Calculations on Li2MnVP4O14 (P1) with r2SCAN+U yield a manganese site moment of 3.38 μ_B and a vanadium site moment of 1.53 μ_B. With r2SCAN, we obtain for Ga6MnLa2 (Fm-3m) a lanthanum site moment of -0.05 μ_B, a manganese site moment of 3.44 μ_B and a gallium site moment of -0.05 μ_B. Calculations on Y2Co3Ni (R-3m) with r2SCAN yield an yttrium site moment of -0.24 μ_B, a cobalt site moment of 1.57 μ_B and a nickel site moment of -0.17 μ_B. With r2SCAN, we obtain for CuPd5Mn2 (I4/mmm) a manganese site moment of 4.14 μ_B. Calculations on PaK2Br2Cl4 (I4/mmm) with r2SCAN+rVV10 yield a protactinium site moment of 0.91 μ_B. Calculations on neptunium(V) fluoride (NpF5) (C2/c) with r2SCAN+rVV10 yield a neptunium site moment of 1.73 μ_B. With r2SCAN, we obtain for CoNiPt (I4mm) a cobalt site moment of 2.12 μ_B, a nickel site moment of 0.87 μ_B and a platinum site moment of 0.30 μ_B. With r2SCAN+U, we obtain for La2CoCrO6 (P21/c) a cobalt site moment of 0.07 μ_B and a chromium site moment of 2.39 μ_B. With r2SCAN, we obtain for AlPt9Mn2 (P4/mmm) a manganese site moment of 4.06 μ_B. With r2SCAN, we obtain for VNpTlO6 (C2) a neptunium site moment of 0.81 μ_B. With r2SCAN+rVV10, we obtain for PuTeO5 (Pbcm) a plutonium site moment of 1.64 μ_B. With r2SCAN, we obtain for Co6Sc3Si2 (Im-3m) a scandium site moment of -0.17 μ_B and a cobalt site moment of 1.31 μ_B.